Task: estimate the r2SCAN+rVV10 result for SnGeZrF8 in Cm (remark: doubtful: it includes the strain energy of another functional's geometry).
Answer: energy of mixing from Ge2ZrF8 and Sn2ZrF8 in the C2/m structure -3.387 meV/atom